We ran RPBE-D3//r²SCAN+rVV10 on ClF3 adsorbed on a clean amorphous InGaZnO4 surface (coverage 0.86 per nm², reacted: split into F2Cl (on In and O) and F (on Zn), 1 Cl-F bond opened) (remark: not checked against measurements; one small patch, and a learned potential made the glass; other products may be lower) and found that its adsorption energy of the reacted state relative to the gas-phase molecule (negative if exothermic) is -2.21 eV.
We ran transition-state theory on HSE06-D3(BJ)//r²SCAN+rVV10 on the reaction toluidine → C7H8N* + H* (by N-H scission, opening one of the surface's Si-O bonds; toluidine = p-toluidine) on amorphous SiO2 with 4.1 OH per nm² (1.45 nm² cell, gas at 10 Pa) (remark: r2SCAN+rVV10 missed its lab check on sticking probabilities; one patch of a glass that a learned potential made; the product can fall back, so it assumes a further step that takes 1 s; the slab has a lower form; with estimated vibrations) and found that its log₁₀ of the net reaction rate per surface site (s⁻¹) at 150 °C, side reactions ignored is -11.1, its log₁₀ of the net reaction rate per surface site (s⁻¹) at 250 °C, side reactions ignored is -11.7, its log₁₀ of the net reaction rate per surface site (s⁻¹) at 350 °C, side reactions ignored is -12.3 and its log₁₀ of the net reaction rate per surface site (s⁻¹) at 450 °C, side reactions ignored is -12.7.